Relaxed structures from a DFT study of a free-standing (101) film of 6 cation layers cut from anatase (I41/amd) TiO2; 2×1 cell, bare, doped with 2 Dy for Ti and 1 O vacancy per 39 Å² cell

They can include metastable forms, forms that only their symmetry keeps from distorting, and reference structures, such as a clean host or a free molecule. Many lattices were held, and may come from another functional. Learned potentials proposed many of the starting structures, and made any amorphous part.

A film (2 Dy, 47 O and 22 Ti atoms), relaxed in r2SCAN+rVV10:
71
Lattice="7.5494 0 0 1.8873 5.1251 0 0 0 34.2" pbc="T T F"
O 3.723 2.966 6.99
O 7.497 2.966 6.989
O 5.61 5.078 7.64
O 9.385 5.078 7.639
Ti 7.497 4.566 7.85
Ti 3.723 4.565 7.851
O 1.835 1.404 8.392
O 5.61 1.404 8.393
Ti 3.723 1.787 8.407
Ti 7.497 1.787 8.406
O 3.722 3.631 9.358
O 7.498 3.63 9.357
O 3.723 1.383 10.446
O 7.499 1.383 10.445
Ti 3.724 3.131 11.283
Ti 7.498 3.132 11.281
O 1.836 3.537 11.369
O 5.611 3.538 11.368
O 3.723 5.031 11.92
O 7.498 5.031 11.918
Ti 3.724 0.273 12.016
Ti 7.498 0.272 12.014
O 3.726 2.092 12.827
O 7.496 2.093 12.826
O 5.612 5.03 13.966
O 9.383 5.032 13.964
Ti 3.723 1.706 14.741
Ti 7.496 1.711 14.736
O 1.835 2.099 14.856
O 5.61 2.094 14.866
O 3.723 3.576 15.427
O 7.496 3.577 15.429
Ti 1.836 3.941 15.554
Ti 5.608 3.944 15.562
O 3.714 0.657 16.319
O 7.507 0.658 16.316
O 1.836 3.605 17.475
O 5.608 3.611 17.482
Ti 3.728 0.313 18.225
Ti 7.493 0.321 18.208
O 5.611 0.712 18.341
O 1.836 0.689 18.376
O 3.722 2.17 18.949
O 7.498 2.158 18.962
Ti 1.837 2.533 19.085
Ti 5.612 2.541 19.102
O 1.798 4.383 19.801
O 5.657 4.385 19.816
O 1.856 2.244 21.014
O 5.58 2.226 21.012
Ti 1.824 4.108 21.682
Ti 5.612 4.092 21.728
O 3.735 4.553 21.76
O 7.497 4.482 21.888
O 7.489 0.835 22.452
O 3.735 0.791 22.64
Ti 1.847 1.19 22.647
Ti 5.624 1.23 22.687
O 5.567 3.037 23.301
O 1.915 3.073 23.34
O 1.629 0.316 24.413
O 5.857 0.823 24.658
Ti 2.223 4.028 25.034
Dy 5.779 3.089 25.479
O 3.404 2.87 25.679
O 8.13 3.329 25.756
Dy 2.117 1.156 26.294
Ti 5.796 0.269 26.414
O 5.781 4.992 26.533
O 0.217 0.074 26.589
O 5.754 1.797 27.211

A film (2 Dy, 47 O and 22 Ti atoms), relaxed in r2SCAN+rVV10:
71
Lattice="7.5494 0 0 1.8873 5.1251 0 0 0 34.1" pbc="T T F"
O 3.751 2.859 6.99
O 7.525 2.859 6.991
O 1.863 4.972 7.638
O 5.638 4.972 7.638
Ti 3.751 4.459 7.848
Ti 7.526 4.46 7.851
O 1.863 1.298 8.394
O 5.638 1.297 8.396
Ti 3.75 1.68 8.409
Ti 7.525 1.681 8.408
O 3.751 3.526 9.357
O 7.525 3.525 9.359
O 3.75 1.28 10.447
O 7.525 1.279 10.449
Ti 3.749 3.028 11.279
Ti 7.525 3.028 11.284
O 1.863 3.436 11.369
O 5.637 3.435 11.37
O 3.75 4.928 11.924
O 7.525 4.928 11.921
Ti 3.75 0.166 12.023
Ti 7.525 0.169 12.02
O 3.749 1.993 12.826
O 7.526 1.991 12.831
O 1.857 4.93 13.972
O 5.642 4.934 13.969
Ti 3.75 1.614 14.731
Ti 7.526 1.611 14.743
O 1.863 1.998 14.865
O 5.638 2.003 14.863
O 3.748 3.482 15.423
O 7.526 3.474 15.447
Ti 1.864 3.847 15.567
Ti 5.636 3.84 15.574
O 3.755 0.571 16.319
O 7.525 0.558 16.322
O 1.883 3.518 17.498
O 5.612 3.522 17.481
Ti 3.748 0.247 18.204
Ti 7.53 0.231 18.225
O 1.865 0.631 18.363
O 5.639 0.62 18.365
O 7.527 2.093 18.919
O 3.748 2.065 19.045
Ti 5.644 2.447 19.122
Ti 1.854 2.462 19.119
O 1.885 4.308 19.83
O 5.638 4.309 19.782
O 5.775 2.2 21.028
O 1.701 2.175 21.066
Ti 1.836 3.981 21.733
Ti 5.687 4.152 21.668
O 3.723 4.512 21.807
O 7.577 4.589 21.803
O 3.774 0.859 22.442
Ti 5.638 1.281 22.74
Ti 1.894 1.108 22.769
O 7.489 0.536 23.087
O 5.764 3.147 23.226
O 1.9 2.946 23.387
O 2.102 0.28 24.478
O 5.311 1.191 24.646
Ti 2.007 4.363 24.896
Dy 5.433 3.533 25.376
O 7.946 3.805 25.557
O 3.167 3.236 25.754
O 7.614 0.587 26.235
Dy 2.115 1.426 26.267
Ti 5.604 0.662 26.37
O 3.799 0.143 26.748
O 5.633 2.219 27.11

A film (2 Dy, 47 O and 22 Ti atoms), relaxed in r2SCAN+rVV10:
71
Lattice="7.5494 0 0 1.8873 5.1251 0 0 0 33.9" pbc="T T F"
O 3.776 2.873 7.019
O 7.551 2.873 7.02
O 1.889 4.987 7.667
O 5.663 4.988 7.666
Ti 3.776 4.474 7.878
Ti 7.55 4.474 7.879
O 1.889 1.312 8.425
O 5.664 1.312 8.425
Ti 3.776 1.695 8.438
Ti 7.551 1.695 8.438
O 3.777 3.542 9.387
O 7.55 3.541 9.387
O 3.777 1.297 10.479
O 7.553 1.297 10.479
Ti 3.778 3.046 11.31
Ti 7.553 3.047 11.314
O 1.891 3.455 11.399
O 5.665 3.453 11.401
Ti 7.553 0.188 12.05
O 3.778 4.945 11.955
O 7.552 4.946 11.953
Ti 3.777 0.186 12.054
O 3.777 2.011 12.858
O 7.554 2.01 12.86
O 1.886 4.95 14.002
O 5.668 4.953 14.003
Ti 3.778 1.631 14.767
Ti 7.553 1.631 14.774
O 1.89 2.018 14.896
O 5.665 2.023 14.894
O 3.777 3.501 15.458
O 7.553 3.494 15.477
Ti 1.891 3.867 15.595
Ti 5.663 3.862 15.606
O 3.785 0.588 16.355
O 7.549 0.578 16.352
O 1.908 3.537 17.523
O 5.645 3.539 17.517
Ti 3.775 0.254 18.245
Ti 7.559 0.25 18.256
O 1.894 0.648 18.389
O 5.665 0.63 18.404
O 7.555 2.109 18.956
O 3.776 2.082 19.062
Ti 1.887 2.482 19.139
Ti 5.671 2.458 19.151
O 5.651 4.317 19.833
O 1.921 4.328 19.853
O 1.759 2.186 21.08
O 5.779 2.191 21.06
Ti 5.688 4.086 21.714
Ti 1.874 4.012 21.764
O 7.58 4.55 21.842
O 3.768 4.495 21.873
O 3.785 0.825 22.493
Ti 1.923 1.173 22.771
Ti 5.65 1.218 22.778
O 7.544 0.571 23.043
O 5.743 3.055 23.32
O 1.895 3.008 23.384
O 2.099 0.516 24.563
O 5.384 0.719 24.62
Ti 2.033 4.446 24.936
Dy 5.508 4.004 25.302
O 3.316 3.369 25.626
O 8.234 3.572 25.755
Dy 2.005 1.733 26.311
O 7.597 0.635 26.364
Ti 5.658 0.917 26.44
O 3.866 0.466 26.852
O 5.704 2.558 26.881

A film (2 Dy, 47 O and 22 Ti atoms), relaxed in r2SCAN+rVV10:
71
Lattice="7.5494 0 0 1.8873 5.1251 0 0 0 34.5" pbc="T T F"
O 3.71 2.697 7.022
O 7.483 2.7 7.025
O 1.821 4.814 7.667
O 5.597 4.813 7.671
Ti 3.709 4.299 7.873
Ti 7.484 4.301 7.883
O 1.821 1.139 8.426
O 5.597 1.138 8.427
Ti 3.709 1.518 8.447
Ti 7.484 1.521 8.443
O 3.708 3.373 9.385
O 7.488 3.368 9.392
O 3.713 1.128 10.48
O 7.48 1.122 10.484
Ti 3.711 2.871 11.295
Ti 7.487 2.876 11.313
O 1.824 3.279 11.403
O 5.599 3.283 11.401
O 3.708 4.778 11.945
O 7.487 4.769 11.967
Ti 3.707 0.002 12.077
Ti 7.489 0.013 12.055
O 7.489 1.835 12.861
O 3.716 1.852 12.856
O 1.839 4.782 14.02
O 5.574 4.792 13.997
Ti 3.711 1.49 14.74
Ti 7.49 1.476 14.767
O 1.826 1.879 14.898
O 5.602 1.873 14.894
O 7.489 3.347 15.448
O 3.707 3.327 15.558
Ti 1.816 3.716 15.624
Ti 5.604 3.697 15.651
O 3.731 0.439 16.308
O 7.508 0.432 16.362
O 5.708 3.452 17.547
O 1.666 3.417 17.598
Ti 3.758 0.258 18.187
Ti 7.454 0.094 18.254
O 1.806 0.619 18.329
O 5.656 0.706 18.337
O 3.731 2.098 18.97
Ti 1.872 2.346 19.289
Ti 5.603 2.511 19.304
O 7.466 1.776 19.589
O 5.77 4.387 19.746
O 1.878 4.187 19.931
O 2.058 1.444 21.001
O 5.251 2.467 21.166
Ti 7.717 0.512 21.37
Dy 5.319 4.737 21.848
O 6.006 0.007 22.077
O 3.101 4.497 22.345
O 7.546 1.972 22.518
Ti 5.604 1.706 22.884
Dy 2.069 2.639 22.884
O 3.806 1.352 23.151
O 5.55 3.518 23.733
O 6.025 1.307 24.805
O 1.664 1.815 25.013
Ti 5.63 3.372 25.571
O 3.503 3.812 25.608
O 7.526 3.716 25.881
O 3.658 0.052 26.289
Ti 1.782 0.55 26.272
Ti 5.632 0.593 26.338
Ti 1.803 3.315 26.312
O 7.473 0.061 26.888
O 5.332 2.226 27.036
O 1.922 1.986 27.478

A film (2 Dy, 47 O and 22 Ti atoms), relaxed in r2SCAN+rVV10:
71
Lattice="7.5494 0 0 1.8873 5.1251 0 0 0 34.4" pbc="T T F"
O 3.597 2.673 6.982
O 7.376 2.674 6.979
O 5.486 4.789 7.624
O 9.261 4.788 7.627
Ti 3.6 4.274 7.84
Ti 7.372 4.276 7.836
O 1.711 1.113 8.389
O 5.486 1.112 8.384
Ti 3.598 1.496 8.402
Ti 7.373 1.495 8.397
O 3.604 3.342 9.348
O 7.367 3.343 9.346
O 3.6 1.097 10.443
O 7.37 1.099 10.436
Ti 3.598 2.84 11.273
Ti 7.37 2.853 11.266
O 1.71 3.258 11.35
O 5.484 3.251 11.37
O 3.598 4.746 11.912
O 7.371 4.747 11.915
Ti 5.482 5.11 12.028
Ti 9.263 5.11 12.004
O 3.585 1.812 12.823
O 7.384 1.813 12.815
O 9.259 4.749 13.954
O 5.482 4.757 13.973
Ti 3.603 1.429 14.736
Ti 7.365 1.449 14.714
O 5.483 1.845 14.835
O 1.71 1.815 14.875
O 3.595 3.309 15.432
O 7.371 3.292 15.449
Ti 1.712 3.67 15.544
Ti 5.482 3.67 15.598
O 3.656 0.39 16.321
O 7.315 0.389 16.288
O 5.442 3.349 17.511
O 1.738 3.375 17.489
Ti 3.586 0.066 18.229
Ti 7.355 0.109 18.169
O 1.723 0.55 18.236
O 5.476 0.462 18.413
O 7.355 1.965 18.889
Ti 1.739 2.328 19.101
O 3.605 1.905 19.156
Ti 5.513 2.322 19.216
O 5.411 4.139 19.808
O 1.798 4.204 19.827
O 1.434 1.478 20.849
O 5.821 1.952 21.191
Ti 0.241 0.131 21.469
Dy 5.603 4.163 21.959
O 3.296 4.083 22.143
O 7.953 4.544 22.182
O 3.787 1.066 22.768
Dy 2.003 2.387 22.767
Ti 5.664 1.22 22.96
O 7.649 1.21 23.087
O 5.64 2.94 23.848
O 5.31 0.023 24.764
O 2.194 2.446 24.994
Ti 5.929 3.627 25.636
O 4.193 4.693 25.66
O 7.154 2.116 25.942
Ti 1.228 1.148 26.138
Ti 5.781 0.649 26.343
Ti 3.002 3.271 26.363
O 4.715 2.352 26.498
O 1.898 4.851 26.716
O 6.596 4.579 27.122
O 2.084 2.004 27.421

A film (2 Dy, 47 O and 22 Ti atoms), relaxed in r2SCAN+rVV10:
71
Lattice="7.5494 0 0 1.8873 5.1251 0 0 0 34.6" pbc="T T F"
O 3.676 2.677 7.016
O 7.452 2.641 7.071
O 5.56 4.744 7.689
O 1.79 4.751 7.721
Ti 7.459 4.223 7.917
Ti 3.662 4.256 7.929
O 1.791 1.081 8.415
O 5.56 1.096 8.419
Ti 3.683 1.459 8.376
Ti 7.445 1.454 8.519
O 3.639 3.275 9.424
O 7.477 3.322 9.444
O 3.667 0.986 10.404
O 7.463 1.031 10.499
Ti 7.453 2.682 11.334
Ti 3.659 2.854 11.349
O 5.558 3.177 11.351
O 1.785 3.159 11.515
Ti 5.594 5.081 11.848
O 3.708 4.621 12.115
O 7.41 4.644 12.12
Ti 9.276 4.976 12.377
O 3.746 1.622 12.815
O 7.369 1.71 12.913
O 1.774 4.69 14.159
Ti 3.663 1.563 14.745
O 1.781 2.122 14.664
Ti 7.529 1.524 14.885
O 5.601 1.821 15.002
O 5.363 5.009 15.022
Ti 1.844 3.676 16.055
O 7.641 3.015 16.205
O 0.321 0.411 16.332
O 3.471 2.778 16.273
Dy 5.526 3.475 16.553
O 1.806 3.902 18.034
O 5.967 4.67 18.303
O 5.599 1.935 18.425
Dy 7.621 0.98 18.494
O 2.162 1.435 18.964
Ti 3.934 1.199 19.207
O 7.597 2.877 19.793
O 3.923 3.06 19.814
Ti 1.952 3.293 19.787
Ti 5.867 3.471 19.835
O 1.891 5.032 20.482
O 4.051 0.132 20.686
O 2.005 2.876 21.723
O 5.757 2.973 21.75
Ti 1.998 4.72 22.446
O 3.882 5.097 22.584
Ti 5.759 4.734 22.659
O 7.676 5.101 22.678
O 7.661 1.469 23.144
O 3.89 1.465 23.242
Ti 1.991 1.895 23.277
Ti 5.794 1.861 23.266
O 2.007 3.623 24.088
O 5.776 3.63 24.155
O 1.974 1.366 25.2
O 5.802 1.384 25.203
Ti 2.004 3.213 26.135
Ti 5.775 3.213 26.187
O 3.889 3.593 26.174
O 7.665 3.599 26.173
Ti 1.995 0.44 26.711
Ti 5.783 0.431 26.7
O 2.002 5.046 26.919
O 5.777 5.053 26.92
O 2.006 2.041 27.562
O 5.774 2.024 27.584

A film (2 Dy, 47 O and 22 Ti atoms), relaxed in r2SCAN+rVV10:
71
Lattice="7.5494 0 0 1.8873 5.1251 0 0 0 34.3" pbc="T T F"
O 3.69 2.593 7.007
O 7.486 2.586 7.004
O 5.587 4.708 7.635
O 1.819 4.712 7.651
Ti 7.477 4.192 7.831
Ti 3.706 4.196 7.864
O 1.819 1.027 8.424
O 5.587 1.037 8.391
Ti 3.705 1.416 8.423
Ti 7.475 1.405 8.444
O 3.717 3.255 9.372
O 7.475 3.292 9.359
O 3.716 1.018 10.482
O 7.458 1.039 10.451
Ti 7.48 2.785 11.244
Ti 3.709 2.787 11.295
O 1.821 3.2 11.377
O 5.596 3.2 11.39
O 3.709 4.681 11.926
O 7.475 4.676 12.017
Ti 9.366 5.026 12.111
Ti 5.591 5.053 12.055
O 7.513 1.769 12.798
O 3.725 1.749 12.855
O 1.908 4.765 14.01
O 5.445 4.712 14.08
Ti 7.533 1.535 14.671
Ti 3.671 1.375 14.755
O 5.581 1.899 14.812
O 1.882 1.998 14.823
O 7.501 3.385 15.47
Ti 5.648 3.636 15.735
Ti 1.833 3.793 15.813
O 3.697 3.061 16.069
O 7.691 0.544 16.224
O 3.751 0.35 16.428
O 5.815 2.709 17.478
O 1.515 3.75 17.645
Ti 3.966 1.8 17.858
Dy 7.219 0.911 18.308
O 2.239 1.294 18.608
O 5 0.65 18.832
O 3.782 3.239 19.034
Dy 5.844 3.915 19.343
Ti 1.852 2.967 19.417
O 7.599 2.665 19.586
O 1.844 4.878 20.19
O 2.115 2.769 21.367
O 5.615 3.12 21.514
Ti 1.953 4.674 21.975
O 3.835 5.051 22.213
O 7.49 5.099 22.154
Ti 5.658 4.649 22.622
O 7.553 1.403 22.729
Ti 5.68 1.793 22.872
Ti 1.875 1.871 22.943
O 3.805 1.439 23.003
O 1.821 3.537 23.759
O 5.721 3.528 23.981
O 1.87 1.22 24.851
O 5.729 1.238 24.856
Ti 1.901 3.052 25.802
O 3.783 3.415 25.865
O 7.563 3.416 25.929
Ti 5.667 3.037 25.96
Ti 5.691 0.253 26.335
Ti 1.892 0.286 26.364
O 1.907 4.892 26.564
O 5.669 4.89 26.598
O 1.91 1.868 27.228
O 5.656 1.804 27.296

A film (2 Dy, 47 O and 22 Ti atoms), relaxed in r2SCAN+rVV10:
71
Lattice="7.5494 0 0 1.8873 5.1251 0 0 0 34.7" pbc="T T F"
O 3.796 2.87 7.022
O 7.59 2.863 6.98
O 1.936 4.955 7.649
O 5.682 4.928 7.685
Ti 7.592 4.43 7.844
Ti 3.8 4.445 7.941
O 5.684 1.301 8.335
O 1.932 1.274 8.394
Ti 7.578 1.647 8.416
Ti 3.814 1.656 8.376
O 3.774 3.445 9.439
O 7.625 3.547 9.375
O 7.565 1.223 10.327
O 3.813 1.148 10.469
Ti 7.575 2.813 11.2
O 5.692 3.329 11.337
Ti 3.782 2.985 11.372
O 1.924 3.3 11.466
Ti 3.851 0.096 11.905
O 3.859 4.714 12.222
O 7.522 4.79 12.161
Ti 1.862 5.048 12.462
O 7.596 1.788 12.752
O 3.815 1.779 12.962
O 1.845 4.753 14.184
O 5.654 3.008 14.786
Dy 7.539 1.851 14.913
Ti 3.886 2.252 14.866
O 2.08 2.336 15.239
O 4.245 0.683 15.685
O 3.876 3.722 16.211
Ti 5.816 4.163 16.345
Ti 1.948 3.939 16.428
O 7.552 3.522 16.452
O 7.44 0.593 16.642
O 2.026 3.777 18.25
O 5.637 4.388 18.289
Dy 7.481 0.811 18.806
O 5.435 1.58 18.769
O 2.011 1.3 19.075
Ti 3.76 0.926 19.345
O 7.484 2.828 19.821
Ti 5.667 3.176 19.866
Ti 1.869 3.065 20.025
O 3.773 2.74 20.115
O 1.816 4.795 20.736
O 5.711 4.949 20.769
O 1.772 2.58 21.891
O 5.712 2.675 21.855
Ti 1.857 4.434 22.668
Ti 5.634 4.421 22.756
O 3.75 4.787 22.769
O 7.525 4.816 22.81
O 3.751 1.195 23.313
O 7.522 1.147 23.365
Ti 1.859 1.574 23.44
Ti 5.646 1.585 23.379
O 1.874 3.31 24.262
O 5.629 3.334 24.271
O 5.62 1.085 25.335
O 1.879 1.056 25.355
Ti 1.866 2.908 26.296
Ti 5.636 2.898 26.32
O 3.752 3.285 26.333
O 7.524 3.29 26.301
Ti 5.635 0.124 26.827
Ti 1.865 0.13 26.866
O 1.861 4.743 27.05
O 5.641 4.741 27.074
O 1.854 1.731 27.72
O 5.648 1.715 27.717
